Q: What does DFT (r2SCAN) give for ZnGaAlS4 (I-4) (-2.4% biaxial strain in the (001) plane)?
A: The volume is 20.3 Å³ per atom.

Q: What does HSE12 give for trigonal AsO<sub>6</sub>PtTl (P312, #149)?
A: The calculated smallest direct gap is 2.510 eV.

Task: estimate the DFT (r2SCAN) result for SrMnSn3 (Pm-3m) (on the lattice of SrMnGa3).
Answer: bulk modulus 134 GPa

Task: estimate the DFT (r2SCAN) result for tetragonal AlMo<sub>5</sub>Ti<sub>4</sub> (P4/mmm, #123) (remark: doubtful).
Answer: density of states within about 0.2 eV of the Fermi level 1.179 states/eV per atom

Task: estimate the DFT (LDA) result for orthorhombic MoSiZr (Pnma, #62).
Answer: density of states within about 0.4 eV of the Fermi level 0.481 states/eV per atom

Task: estimate the DFT (r2SCAN) result for monoclinic HgK<sub>2</sub>Se<sub>2</sub> (C2/m, #12).
Answer: electron effective mass 0.39 electron masses

Task: estimate the hybrid DFT (HSE06) result for Zr2N2Te (Immm) (+2% biaxial strain in the (001) plane).
Answer: volume 19.9 Å³ per atom

Q: What does hybrid DFT (HSE06) give for hexagonal CaHMnP (P6<sub>3</sub>mc, #186) (remark: not the ground state; doubtful: it includes the strain energy of another functional's geometry)?
A: The formation energy is -0.64 eV per atom.

Q: What does PET-OMat-S (machine-learned potential) give for trigonal Ga<sub>4</sub>NP<sub>2</sub>Sb (P3m1, #156)?
A: The volume is 20.5 Å³ per atom.

Q: What does HLE17 give for rhombohedral I<sub>6</sub>Pb<sub>2</sub>Sn (R-3m, #166)?
A: The calculated band gap is 2.78 eV.

Task: estimate the hybrid DFT (HSE06) result for delafossite LaCuO2 (R-3m).
Answer: electron effective mass 0.69 electron masses

Task: estimate the PET-OMat-S (machine-learned potential) result for trigonal SSe<sub>5</sub>Sn<sub>2</sub>Ti (P3m1, #156) (remark: doubtful: it includes the strain energy of another functional's geometry).
Answer: formation energy -0.58 eV per atom

Q: What does r²SCAN+rVV10 give for monoclinic Mo<sub>4</sub>SSe<sub>3</sub>Te<sub>4</sub> (Cm, #8) (+1.2% shear, axes [010] and [100])?
A: The hole mass (harmonic mean over directions) is 1.558 m_e, the energy relative to the unstrained cell is 0.181 meV/atom and the shear stress is 0.208 GPa.

Task: estimate the v2-sregTM result for tetragonal CuFe<sub>2</sub>Ru<sub>9</sub> (P4/mmm, #123) (-0.75% (001) biaxial strain).
Answer: magnetic moment 0.11 μB per atom

Q: What does DFT (PBEsol) give for monoclinic AgF<sub>6</sub>Rb<sub>2</sub>Tl (C2/m, #12) (uniaxial [100] strain of +2%)?
A: The energy relative to the unstrained cell is 0.510 meV/atom and the uniaxial stress, positive in tension is 0.546 GPa.

Q: What does HSE06+D3 give for hexagonal AlGaS<sub>2</sub> (P-6m2, #187)?
A: The elastic constant C33 is 21.38 GPa, the elastic constant C44 is 4.79 GPa and the Poisson's ratio (Hill average) is 0.240.

Q: What does HSE06+BSE give for Ni2In-type SrF2 (P63/mmc)?
A: The median energy of the optical transitions is 11.85 eV.

Task: estimate the PET-OMat-S (machine-learned potential) result for tetragonal Ir<sub>2</sub>LaZr<sub>2</sub> (I4/mmm, #139).
Answer: formation energy -0.79 eV per atom

Q: What does DFT (r2SCAN) give for orthorhombic Ge<sub>3</sub>Hf<sub>4</sub>SiTi<sub>2</sub> (Amm2, #38) (uniaxial [100] strain of +2.4%)?
A: The longest distance from Ge to its first shell of neighbours is 2.862 Å and the mean transverse strain is -0.640 %.

Q: What does r²SCAN-L give for PdCu2Al3 (P4/mmm) (+0.8% biaxial strain in the (001) plane)?
A: The volume is 13.5 Å³ per atom.

Q: What does mTASK give for orthorhombic Si<sub>2</sub>Zr (Cmcm, #63) (at 15 gigapascals)?
A: The density of states within about 0.2 eV of the Fermi level is 0.151 states/eV per atom.

Task: estimate the HSE06+BSE result for rhombohedral B<sub>2</sub>O<sub>6</sub>PtSr (R-3, #148).
Answer: binding energy of the lowest direct exciton 2.088 eV, energy of the lowest bright exciton 3.583 eV and onset of strong absorption (10 per μm) 3.436 eV

Q: What does DFT (r2SCAN) give for La3Ni2Sn7 (Cmmm)?
A: The density of states within about 0.4 eV of the Fermi level is 0.396 states/eV per atom.

Task: estimate the DFT (r2SCAN) result for CoNi7 (Fm-3m).
Answer: magnetic moment 0.89 μB per atom